Computed values

Crystal; Space group; System; Theory; Result
VRh3; Pm-3m; (111) plane strained biaxially by +2.4%, remaining dimensions unchanged; PBEsol+DMFT; "largest long-lived d-shell local moment in the paramagnetic state 0.164 μB; largest instantaneous d-shell magnetic moment 1.889 μB; ratio of the quasiparticle effective mass to the band mass 1.220"
Ti2V2SiGe; I4mm; -; PBEsol+DMFT; "largest long-lived d-shell local moment in the paramagnetic state 0.202 μB; largest instantaneous d-shell magnetic moment 1.844 μB; ratio of the quasiparticle effective mass to the band mass 1.229"
NaCu2VS4; P-42m; -1.2% uniaxial strain along [110]; PBEsol+DMFT; "largest long-lived d-shell local moment in the paramagnetic state 0.058 μB; largest instantaneous d-shell magnetic moment 1.702 μB"
V2O; P-3m1; -; PBEsol+DMFT; "largest long-lived d-shell local moment in the paramagnetic state 0.294 μB; largest instantaneous d-shell magnetic moment 1.867 μB; ratio of the quasiparticle effective mass to the band mass 1.482"
TaNi3Ge2; P63/mmc; -; PBEsol+DMFT; "largest long-lived d-shell local moment in the paramagnetic state 0.087 μB; largest instantaneous d-shell magnetic moment 1.002 μB; ratio of the quasiparticle effective mass to the band mass 1.193"
BaCuTeO6; P-31m; -; PBEsol+DMFT; "largest long-lived d-shell local moment in the paramagnetic state 0.170 μB; largest instantaneous d-shell magnetic moment 0.927 μB"
Ti3NiS6; R-3; (0001) plane strained biaxially by -0.8%; PBEsol+DMFT; "largest long-lived d-shell local moment in the paramagnetic state 0.311 μB; largest instantaneous d-shell magnetic moment 1.504 μB; ratio of the quasiparticle effective mass to the band mass 1.439"
CuAl2-type Ta2Ni; -; -; PBEsol+DMFT; "largest long-lived d-shell local moment in the paramagnetic state 0.036 μB; largest instantaneous d-shell magnetic moment 1.083 μB; ratio of the quasiparticle effective mass to the band mass 1.052"
PdAlCl6; P-1; -; PBEsol+DMFT; "largest long-lived d-shell local moment in the paramagnetic state 0.660 μB; largest instantaneous d-shell magnetic moment 1.141 μB"
Hf2Co6B; Fm-3m; (001) plane strained biaxially by +1.5%, remaining dimensions unchanged; PBEsol+DMFT; "largest long-lived d-shell local moment in the paramagnetic state 0.267 μB; largest instantaneous d-shell magnetic moment 1.428 μB; ratio of the quasiparticle effective mass to the band mass 1.565"
MnRhTe; F-43m; -; PBEsol+DMFT; "largest long-lived d-shell local moment in the paramagnetic state 3.891 μB; largest instantaneous d-shell magnetic moment 3.991 μB"
LuMn2B6; Immm; -; PBEsol+DMFT; "largest long-lived d-shell local moment in the paramagnetic state 0.619 μB; largest instantaneous d-shell magnetic moment 1.970 μB; ratio of the quasiparticle effective mass to the band mass 1.747"
CoPt3Ni2V3; Imm2; -; PBEsol+DMFT; "largest long-lived d-shell local moment in the paramagnetic state 0.570 μB; largest instantaneous d-shell magnetic moment 2.018 μB; ratio of the quasiparticle effective mass to the band mass 1.493"
V2GaS4; I4_1/amd; uniaxial [110] strain of -1%; PBEsol+DMFT; "largest long-lived d-shell local moment in the paramagnetic state 2.346 μB; largest instantaneous d-shell magnetic moment 2.663 μB"
Ti3S4Te2; P-3m1; (0001) plane strained biaxially by -2.25%; PBEsol+DMFT; "largest long-lived d-shell local moment in the paramagnetic state 0.108 μB; largest instantaneous d-shell magnetic moment 1.531 μB; ratio of the quasiparticle effective mass to the band mass 1.088"
VNi2Te6; C2/m; at 3 GPa; PBEsol+DMFT; "largest long-lived d-shell local moment in the paramagnetic state 1.871 μB; largest instantaneous d-shell magnetic moment 2.474 μB"
Mn5Fe2Co3; P4/mmm; (100) plane strained biaxially by -1%; PBEsol+DMFT; "largest long-lived d-shell local moment in the paramagnetic state 3.033 μB; largest instantaneous d-shell magnetic moment 3.318 μB"
Ti3Mn5Co3Zn; P3m1; -; PBEsol+DMFT; "largest long-lived d-shell local moment in the paramagnetic state 0.935 μB; largest instantaneous d-shell magnetic moment 2.202 μB; ratio of the quasiparticle effective mass to the band mass 1.611"
CrIr; P4/mmm; -; PBEsol+DMFT; "largest long-lived d-shell local moment in the paramagnetic state 0.528 μB; largest instantaneous d-shell magnetic moment 2.109 μB; ratio of the quasiparticle effective mass to the band mass 1.444"
Cr4CoNiB4; Pmmm; (100) plane strained biaxially by -2%; PBEsol+DMFT; "largest long-lived d-shell local moment in the paramagnetic state 0.225 μB; largest instantaneous d-shell magnetic moment 1.925 μB; ratio of the quasiparticle effective mass to the band mass 1.286"
Zr6RuTeSe; P-6; -; PBEsol+DMFT; "largest long-lived d-shell local moment in the paramagnetic state 0.074 μB; largest instantaneous d-shell magnetic moment 1.517 μB; ratio of the quasiparticle effective mass to the band mass 1.012"
V2S3; R-3c; -; PBEsol+DMFT; "largest long-lived d-shell local moment in the paramagnetic state 0.909 μB; largest instantaneous d-shell magnetic moment 2.027 μB; ratio of the quasiparticle effective mass to the band mass 2.275"
Mn3Si; Fm-3m; -; PBEsol+DMFT; "largest long-lived d-shell local moment in the paramagnetic state 2.677 μB; largest instantaneous d-shell magnetic moment 3.037 μB"
Pt3Ni3Mg2; Pmmm; -; PBEsol+DMFT; "largest long-lived d-shell local moment in the paramagnetic state 0.380 μB; largest instantaneous d-shell magnetic moment 1.021 μB; ratio of the quasiparticle effective mass to the band mass 2.057"